{"compound": "tetragonal Zr4FeSi", "space_group": "#124", "method": "r2SCAN", "Curie point T_c [K]": 509, "magnon bandwidth [meV]": 356}
{"compound": "amorphous Ge20Sb20Si14Te46", "method": "r2SCAN with HSE06's shift", "remark": "a learned potential made the glass; this method failed a lab check: Tauc gap, between like materials", "calculated optical gap E_opt from Tauc extrapolation [eV]": 0.682}
{"compound": "trigonal HfV3Ga2N2", "space_group": "#156", "method": "r2SCAN + SOC", "orbital contribution to the Hf magnetic moment with spins oriented along [0.50 1 −0.19] [μ_B]": -0.005}
{"compound": "monoclinic Ba6PdAg2Au", "space_group": "#14", "system": "197Au Mössbauer effect", "method": "r2SCAN", "Au Mössbauer ΔE_Q [mm/s]": 0.76, "zz component of the Au electric-field-gradient tensor in its principal axis system [×10²¹ V/m²]": 6.95, "η of the EFG at Au": 0.41}